* (010)-oriented monoclinic HfZrO4 surface (Pc), d_slab = 5.2 Å: PBE0@PBE CBM depth below vacuum 2.39 eV
* monoclinic MnC2O6 (P2_1/c), sheet, 1 layer thick: PBE+D3(BJ) CBM depth below vacuum 6.73 eV
* monoclinic SnPtS2Se2 (P2/m), sheet, 2L: LDA CBM depth below vacuum 4.98 eV
* AgAlSSe (Cc), (010) surface, 8.3 Å film: PBE0@PBE CBM depth below vacuum 3.42 eV
* GaSe (P-6m2), sheet, 1 layer: r²SCAN+D3(BJ) CBM depth below vacuum 3.58 eV; vs expt.: GaSe (phase not stated): electron affinity = 3.35 eV
* (100)-oriented monoclinic InScO3 surface (C2/m), d_slab = 11.5 Å: PBE CBM depth below vacuum 4.18 eV
* (110)-oriented InSb surface, d_slab = 9.4 Å: PW91 CBM depth below vacuum 3.70 eV; vs expt.: electron affinity = 4.59 eV (single crystal, (110) face, photoelectric threshold minus gap)
* monoclinic BiSbSeTe2 (P2_1/m), sheet, 2L: PBEsol+D3(BJ) CBM depth below vacuum 4.57 eV
* (11-20)-oriented rhombohedral GaAlO3 surface (R3c), d_slab = 4.9 Å: PBE+D3 CBM depth below vacuum 4.83 eV
* (11-20)-oriented trigonal InGaN2 surface (P3m1), d_slab = 6.7 Å: WC CBM depth below vacuum 4.45 eV
* HfO2, (001) film, ca. 8 Å thick: RPBE CBM depth below vacuum 1.91 eV
* strontiofluorite (SrF2), (311) slab, d_slab = 5.3 Å: HSE06@PBE CBM depth below vacuum 1.20 eV
* YScN2, (110) film, around 10 Å thick, {100} surface in the parent cubic setting, substitutional Al on the outermost Y sites: PBE CBM depth below vacuum 4.15 eV
* monoclinic WMoS4 (Cm), sheet, 1 layer thick: HSE06 CBM depth below vacuum 3.83 eV
* Cd2ZnSSe2 (Cm), (010) surface, 8.4 Å film: PBE CBM depth below vacuum 4.25 eV
* (11-20)-oriented rhombohedral InGaZnO4 surface (R3m), d_slab = 5.0 Å: revPBE+D3(BJ) CBM depth below vacuum 4.43 eV
* GaSb, (110) film, about 9 Å thick: PBE CBM depth below vacuum 3.92 eV
* monoclinic Mo2SeTe3 (P2_1/m), sheet, 2L: LDA CBM depth below vacuum 3.93 eV
* (11-20)-oriented trigonal Sn2CGe surface (P3m1), d_slab = 7.9 Å: PBEsol CBM depth below vacuum 4.17 eV
* (11-20)-oriented wurtzite AgBr surface (P6_3mc), d_slab = 17.4 Å: r2SCAN CBM depth below vacuum 4.56 eV; vs expt.: AgBr (Fm-3m): electron affinity = 3.5 eV (approximate value)
* monoclinic MoSeTe (Cm), sheet, 1 layer thick: r2SCAN (remark: doubtful) CBM depth below vacuum 3.57 eV
* (11-20)-oriented rhombohedral B2NP surface (R3m), d_slab = 8.7 Å: HSE06 CBM depth below vacuum 4.15 eV
* orthorhombic As, sheet, 1 layer thick: PBEsol+D3(BJ) CBM depth below vacuum 3.89 eV
* monoclinic As2S3 (P2_1/c), sheet, 2L: PBEsol+D3(BJ) CBM depth below vacuum 4.06 eV
* Pt2Pd2Se4Te3S, sheet: r2SCAN (remark: doubtful) CBM depth below vacuum 3.79 eV
* CuInPI (R3m), (11-20) surface, 10.3 Å film: HSE06+D4 CBM depth below vacuum 3.66 eV
* (100)-oriented beta-NaFeO2-type MgSiN2 surface, d_slab = 13.3 Å: PBE CBM depth below vacuum 2.60 eV
* Al5GaSe4S2, sheet: PBE0@PBE (remark: doubtful) CBM depth below vacuum 3.48 eV
* (11-20)-oriented trigonal Ga2AlP3 surface (P3m1), d_slab = 5.8 Å: PBEsol CBM depth below vacuum 5.16 eV
* (11-20)-oriented rhombohedral Y2ScGaN4 surface (R3m), d_slab = 8.2 Å: HSE06+D3(BJ) CBM depth below vacuum 1.94 eV
* (110)-oriented thortveitite-type In2Si2O7 surface, d_slab = 5.2 Å: PBE CBM depth below vacuum 5.08 eV
* Mg2Sb2Se5S, sheet: r2SCAN (remark: doubtful) CBM depth below vacuum 4.98 eV